Computed values

When tetragonal In₂Rh₂Zn (space group P4/mbm) is calculated with r2SCAN+SOC, the theoretical band gap is 0.00 eV.

When the (110) facet of orthorhombic Ag₂GeTe₃ (space group Cmc2₁) (19.8 Å film) is calculated with HSE06 hybrid DFT, the theoretical band gap is 1.00 eV. In experiments on bulk Ag2GeTe3 (phase not stated), the band gap is 0.25 eV (existence of the compound disputed).

When the (11-20) facet of trigonal CuLaMgP₂ (space group P3m1) (8.2 Å film) is calculated with mBEEF, the theoretical band gap is 1.17 eV.

We ran HSE06 hybrid DFT on Hf5Bi4 (space group I4/m) and found that its theoretical band gap is 0.00 eV.

We ran HSE06 hybrid DFT on orthorhombic IrO₇Y₃ (space group Cmcm) (remark: doubtful) and found that its theoretical band gap is 0.79 eV.

We ran MGGAC on the (101) facet of tetragonal ordered In₀.₅Ga₀.₅Te (space group I4/mcm) (10.4 Å film) (remark: doubtful: the gap is so narrow that the bands may be crossed or inverted) and found that its theoretical band gap is 0.10 eV.

When tetragonal BaFeMnP₂ (space group I-4m2) is calculated with HSE06 hybrid DFT, the theoretical band gap is 0.00 eV.

We ran DFT-LDA on the (010) facet of orthorhombic Al₂As₂GaP (space group Imm2) (11.9 Å film) and found that its theoretical band gap is 1.05 eV.

When LaPt2Au2 (space group Immm) is calculated with HSE06 hybrid DFT, the theoretical band gap is 0.00 eV.

We ran HSE06 hybrid DFT on the (110) facet of L10 IrTa (6.0 Å film) and found that its theoretical band gap is 0.00 eV.

We ran r2SCAN meta-GGA on the (101) surface of Y6In3O2 (space group I4/mmm) (9.1 Å film) and found that its theoretical band gap is 0.00 eV.

When the (001) facet of orthorhombic NiO₃Y (5.1 Å film) is calculated with DFT-LDA, the theoretical band gap is 0.19 eV.